Calculated properties

crystal & space group & system & method & remark & length of the most stretched C–N bond at 0% tensile strain [Å] & length of the most stretched C–N bond at 1% tensile strain [Å] & length of the most stretched C–N bond at 2.5% tensile strain [Å] & length of the most stretched C–N bond at 5% tensile strain [Å] & length of the most stretched C–N bond at 6.2% tensile strain [Å] & length of the most stretched C–N bond at 7.5% tensile strain [Å] \\
\hline
AlN & P63mc & ordered C-for-Al substitution (1 per 8 Al sites), hexagonal wurtzite, P3m1-symmetric Al7CN8 cell with no net charge, stretched along [0001], free of lateral and shear stress & DFT (r2SCAN) & run without spin, though a magnetic state lies lower at the highest stress & 1.527 & 1.540 & 1.561 & 1.604 & 1.642 & 1.681 \\